CaLa2Pt in Cmcm, #63 by r²SCAN → ⟨V_Bader⟩(Ca) 18.3 Å^3, ⟨V_Bader⟩(La) 34.8 Å^3, ⟨V_Bader⟩(Pt) 38.0 Å^3
K2CuH3 in Cmce, #64 by r²SCAN → ⟨V_Bader⟩(K) 22.4 Å^3, ⟨V_Bader⟩(Cu) 18.5 Å^3, ⟨V_Bader⟩(H) 12.3 Å^3
ZrPt9Zn2 in P4/mmm by r²SCAN → ⟨V_Bader⟩(Zr) 11.2 Å^3, ⟨V_Bader⟩(Pt) 16.9 Å^3, ⟨V_Bader⟩(Zn) 9.9 Å^3
C13H13BrO4S in P-1, #2 by r²SCAN+rVV10 → ⟨V_Bader⟩(C) 9.4 Å^3, ⟨V_Bader⟩(H) 6.5 Å^3, ⟨V_Bader⟩(O) 16.0 Å^3, ⟨V_Bader⟩(S) 16.5 Å^3, ⟨V_Bader⟩(Br) 36.4 Å^3
Ca2Hf3O8 in C2/m, #12 by r²SCAN → ⟨V_Bader⟩(Ca) 12.8 Å^3, ⟨V_Bader⟩(Hf) 10.1 Å^3, ⟨V_Bader⟩(O) 15.9 Å^3
LuGaF6 in Fm-3m, #225 by r²SCAN → ⟨V_Bader⟩(Lu) 11.9 Å^3, ⟨V_Bader⟩(Ga) 6.3 Å^3, ⟨V_Bader⟩(F) 16.3 Å^3
BaZnSb2 in I4/mmm, #139 by r²SCAN+rVV10 → ⟨V_Bader⟩(Ba) 28.1 Å^3, ⟨V_Bader⟩(Zn) 16.9 Å^3, ⟨V_Bader⟩(Sb) 37.0 Å^3
GaVS2 in P-6m2, #187 by r²SCAN → ⟨V_Bader⟩(Ga) 20.9 Å^3, ⟨V_Bader⟩(V) 8.8 Å^3, ⟨V_Bader⟩(S) 19.7 Å^3
Nb2Ru3Si2 in R3m, #160 by r²SCAN → ⟨V_Bader⟩(Nb) 13.0 Å^3, ⟨V_Bader⟩(Ru) 17.3 Å^3, ⟨V_Bader⟩(Si) 14.7 Å^3
CoCrTe6 in R-3 by r²SCAN → ⟨V_Bader⟩(Co) 12.2 Å^3, ⟨V_Bader⟩(Cr) 13.3 Å^3, ⟨V_Bader⟩(Te) 29.7 Å^3
MnPtCuZn in F-43m, #216 by r²SCAN → ⟨V_Bader⟩(Mn) 11.2 Å^3, ⟨V_Bader⟩(Pt) 20.1 Å^3, ⟨V_Bader⟩(Cu) 11.8 Å^3, ⟨V_Bader⟩(Zn) 11.5 Å^3
Fr3FeCl5 in I4/mcm, #140 by r²SCAN+U+rVV10 → ⟨V_Bader⟩(Fr) 42.4 Å^3, ⟨V_Bader⟩(Fe) 13.4 Å^3, ⟨V_Bader⟩(Cl) 35.5 Å^3
C11H11ClFeSi in Cc, #9 by r²SCAN+rVV10 → ⟨V_Bader⟩(Fe) 10.4 Å^3, ⟨V_Bader⟩(Si) 4.6 Å^3, ⟨V_Bader⟩(C) 11.8 Å^3, ⟨V_Bader⟩(H) 6.7 Å^3, ⟨V_Bader⟩(Cl) 34.8 Å^3
Cu2Ag2Au3 in Cmmm, #65 by r²SCAN → ⟨V_Bader⟩(Cu) 11.0 Å^3, ⟨V_Bader⟩(Ag) 17.6 Å^3, ⟨V_Bader⟩(Au) 18.3 Å^3
ScTaCo2Bi2 in Pmn21, #31 by r²SCAN → ⟨V_Bader⟩(Sc) 11.6 Å^3, ⟨V_Bader⟩(Ta) 16.6 Å^3, ⟨V_Bader⟩(Co) 16.0 Å^3, ⟨V_Bader⟩(Bi) 26.7 Å^3
Li2SeO4·H2O in P21 by r²SCAN → ⟨V_Bader⟩(Li) 3.1 Å^3, ⟨V_Bader⟩(H) 2.2 Å^3, ⟨V_Bader⟩(Se) 8.2 Å^3, ⟨V_Bader⟩(O) 18.5 Å^3
RhPt4Cu3 in I4/mmm, #139 by r²SCAN → ⟨V_Bader⟩(Rh) 13.7 Å^3, ⟨V_Bader⟩(Pt) 16.5 Å^3, ⟨V_Bader⟩(Cu) 10.1 Å^3
jadeite (NaAlSi2O6) by r²SCAN → ⟨V_Bader⟩(Na) 7.6 Å^3, ⟨V_Bader⟩(Al) 3.3 Å^3, ⟨V_Bader⟩(Si) 2.7 Å^3, ⟨V_Bader⟩(O) 14.1 Å^3
Ca2Pt4Sn3Bi in P-4m2, #115 by r²SCAN → ⟨V_Bader⟩(Ca) 15.3 Å^3, ⟨V_Bader⟩(Pt) 27.8 Å^3, ⟨V_Bader⟩(Sn) 21.5 Å^3, ⟨V_Bader⟩(Bi) 25.3 Å^3
Cu2Fe3V(PO4)6 in P1 by r²SCAN+U → ⟨V_Bader⟩(Cu) 10.4 Å^3, ⟨V_Bader⟩(Fe) 7.5 Å^3, ⟨V_Bader⟩(V) 6.3 Å^3, ⟨V_Bader⟩(P) 2.8 Å^3, ⟨V_Bader⟩(O) 14.9 Å^3
Cs2Ac2IrO7 in R-3c, #167 by r²SCAN → ⟨V_Bader⟩(Cs) 28.4 Å^3, ⟨V_Bader⟩(Ac) 22.2 Å^3, ⟨V_Bader⟩(Ir) 10.5 Å^3, ⟨V_Bader⟩(O) 14.2 Å^3
Mg2Rh2Ga3 in C2/m, #12 by r²SCAN → ⟨V_Bader⟩(Mg) 6.4 Å^3, ⟨V_Bader⟩(Rh) 25.1 Å^3, ⟨V_Bader⟩(Ga) 17.7 Å^3
AgScP2O7 in P21/c by r²SCAN → ⟨V_Bader⟩(Ag) 20.5 Å^3, ⟨V_Bader⟩(Sc) 8.3 Å^3, ⟨V_Bader⟩(P) 2.8 Å^3, ⟨V_Bader⟩(O) 15.1 Å^3
Sc6PdC4 in Cmcm, #63 by r²SCAN → ⟨V_Bader⟩(Sc) 10.4 Å^3, ⟨V_Bader⟩(Pd) 28.7 Å^3, ⟨V_Bader⟩(C) 18.5 Å^3
Ni5Pt6Ga in Cmmm, #65 by r²SCAN → ⟨V_Bader⟩(Ni) 10.0 Å^3, ⟨V_Bader⟩(Pt) 16.7 Å^3, ⟨V_Bader⟩(Ga) 10.1 Å^3
Ag2Mn2Fe(PO4)3 in C2, #5 by r²SCAN+U → ⟨V_Bader⟩(Ag) 18.1 Å^3, ⟨V_Bader⟩(Mn) 10.0 Å^3, ⟨V_Bader⟩(Fe) 7.9 Å^3, ⟨V_Bader⟩(P) 2.8 Å^3, ⟨V_Bader⟩(O) 13.1 Å^3
MgTaF6 in C2/m by r²SCAN → ⟨V_Bader⟩(Mg) 4.5 Å^3, ⟨V_Bader⟩(Ta) 11.4 Å^3, ⟨V_Bader⟩(F) 15.8 Å^3
Hf2RuZn in P4/mmm, #123 by r²SCAN → ⟨V_Bader⟩(Hf) 14.3 Å^3, ⟨V_Bader⟩(Ru) 23.3 Å^3, ⟨V_Bader⟩(Zn) 17.5 Å^3
BaCO3 (barium carbonate) in C2/m, #12 by r²SCAN → ⟨V_Bader⟩(Ba) 24.9 Å^3, ⟨V_Bader⟩(C) 3.5 Å^3, ⟨V_Bader⟩(O) 16.3 Å^3
Sr2(SeO4)F2 in C2/c, #15 by r²SCAN → ⟨V_Bader⟩(Sr) 16.4 Å^3, ⟨V_Bader⟩(Se) 8.0 Å^3, ⟨V_Bader⟩(O) 15.3 Å^3, ⟨V_Bader⟩(F) 14.3 Å^3
La7IrPt4 in Cm by r²SCAN → ⟨V_Bader⟩(La) 25.3 Å^3, ⟨V_Bader⟩(Ir) 33.8 Å^3, ⟨V_Bader⟩(Pt) 35.7 Å^3
Ni5GaTe2 in I4/mmm by r²SCAN+rVV10 → ⟨V_Bader⟩(Ni) 11.7 Å^3, ⟨V_Bader⟩(Ga) 11.1 Å^3, ⟨V_Bader⟩(Te) 29.8 Å^3